Computed values

## SrCa2Ni3Ir3 (C2)
r2SCAN results
mean atomic volume: 16.8 Å³ per atom

## (111) Li3CuGa4Si8O24 surface (C2)
r2SCAN results
remark: perhaps lowered by a distortion
surface energy γ: 1.48 J/m2